DFT results

In the lab, K2O (Fm-3m) shows a density of 2.32 g/cm³ (cubic, 298 K) and a cohesive energy of 789 kJ/mol, or 2.7258 eV per atom (atomization enthalpy from thermochemical formation enthalpies). We ran DFT (r2SCAN) on antifluorite K2O (space group Fm-3m, cubic) and found that its density is 2.43 g/cm³, its energy above competing phases is -194 meV/atom and its cohesive energy is 2.68 eV/atom.